| crystal | space group | method | result |
|---|---|---|---|
| Fe4Ni7Pt | P-1 | DFT-r2SCAN | resistivity times mean free path along worst axis 13.2 ×10⁻¹⁶ Ω m²; spin polarisation of current 82 % |
| Nd2Pd3Ge5 | Ibam | DFT-r2SCAN | resistivity times mean free path along worst axis 42.5 ×10⁻¹⁶ Ω m² |